Simulation summary

FrKI2 [R-3m], -1.5% biaxial strain in the (0001) plane; DD-r2SCANH; calculated E_gap: 6.16 eV
orthorhombic ordered AlP0.75As0.25 [Amm2, No. 38], -4.5% biaxial strain in the (010) plane; PET-OMat-S (machine-learned potential); strain energy per atom: 45.03 meV/atom; average in-plane stress (σxx + σyy)/2 (tensile > 0): -7.528 GPa